Task: estimate the rev-vdW-DF2 on r2SCAN+rVV10 geometries result for one CO2 molecule in amorphous phosphosilicate with a 1:8 phosphorus-to-silicon atom ratio (represented by Si32P4O74) (at one cell's bottleneck, in a ring of 10 Si and 10 O atoms, centred 2.09 Å from the nearest atom of the undisturbed glass, closest contact C to O 2.52 Å) (remark: not checked against measurements; the glass is a bond-switching model).
Answer: barrier to permeation (highest point of the easiest path through the glass, relative to the free gas) 0.95 eV and barrier to diffusion (highest point of the easiest path through the glass, relative to the lowest site) 1.29 eV

Task: estimate the r2SCAN+rVV10 result for one He atom in hydrogenated amorphous silicon carbon nitride (SiCN:H) with 21 at.% H (model composition Si46N32C26H28) (at one cell's bottleneck, in a ring of 9 Si, 4 C and 5 N atoms, centred 1.49 Å from the nearest atom of the undisturbed glass, closest contact He to H 1.72 Å) (remark: not checked against measurements; the glass is a bond-switching model).
Answer: barrier to permeation (highest point of the easiest path through the glass, relative to the free gas) 0.63 eV, barrier to diffusion (highest point of the easiest path through the glass, relative to the lowest site) 0.65 eV and zero-point correction to the barrier to permeation 0.06 eV

Task: estimate the r2SCAN+rVV10 result for one NH3 molecule in amorphous SiBCN with 8 at.% H (Si28B24N54C8H10 model) (remark: not checked against measurements; the glass is a bond-switching model; for the intact gas, which may also react with the glass; in some cells the gas only turns or shifts at the saddle, or the barrier is only a lower bound for its path, or a lower path may be missing, or counted from a lower form of the glass).
Answer: barrier to permeation (highest point of the easiest path through the glass, relative to the free gas, median over 5 cells) 0.60 eV, barrier to permeation with zero-point energy (highest point of the easiest path through the glass, relative to the free gas, median over 5 cells) 0.70 eV, barrier to diffusion (highest point of the easiest path through the glass, relative to the lowest site, median over 5 cells) 2.63 eV and barrier to diffusion with zero-point energy (highest point of the easiest path through the glass, relative to the lowest site, median over 5 cells) 2.58 eV

Q: What does r2SCAN+rVV10 give for one He atom in a-SiO2 (normal density, bond-switching model) (at one cell's bottleneck, in a ring of 8 Si and 8 O atoms, centred 2.12 Å from the nearest atom of the undisturbed glass, closest contact He to O 2.34 Å) (remark: this method missed its lab check on average over such films; the glass is a bond-switching model)?
A: The barrier to permeation (highest point of the easiest path through the glass, relative to the free gas) is 0.20 eV, the barrier to diffusion (highest point of the easiest path through the glass, relative to the lowest site) is 0.24 eV and the zero-point correction to the barrier to permeation is 0.04 eV.